Calculated properties

Task: estimate the HSE06 result for 6H-GaAs [P6$_{3}$mc].
Answer: drain-induced barrier lowering (DIBL) of the n-channel transistor 44 mV/V, μ$_{n}$ along the channel 6420 cm2/V·s, POP scattering rate for electrons in the channel 3.5 per ps and n-FET subthreshold swing 67 mV per decade

Task: estimate the HSE06 result for SrV$_{2}$O$_{6}$ [Pnma].
Answer: drain-induced barrier lowering (DIBL) of the n-channel transistor 78 mV/V, μ$_{n}$ along the channel 2.5 cm2/V·s, POP scattering rate for electrons in the channel 181.9 per ps and n-FET subthreshold swing 76 mV per decade